Simulation summary

Calculations on tetragonal scheelite BiVO4 [I41/a] with CAM-B3LYP yield a frequency of the lowest Γ-point optical mode (negative values denote imaginary frequencies) of -45.78 cm^-1.
Calculations on Ti2NiAu [P4mm] with PBEsol (remark: without LO-TO splitting) yield a top zone-centre optical mode of 301 cm^-1.
Calculations on ScAgSSe [R-3m] with HSE06 yield a calculated minimum direct energy gap of 2.463 eV and a directionally averaged hole effective mass (harmonic mean) of 0.862 m_0.
With PBEsol+DMFT, we obtain for La2NiZn [Amm2] (biaxially strained by -1.5% in the (001) plane) a maximum long-time d-shell magnetic moment in the paramagnetic phase of 0.035 μ_B, a maximum equal-time d-shell moment of 1.012 μ_B and a mass enhancement factor of 1.056.